orthorhombic ordered Hf₁.₅Zr₁.₅Sn (Pmmm) by r2SCAN meta-GGA -> volume 21.9 Å³/atom
hexagonal calcium hafnium platinum arsenide CaHfPt₂As₂ (P6₃/mmc) by r2SCAN meta-GGA -> volume 19.6 Å³/atom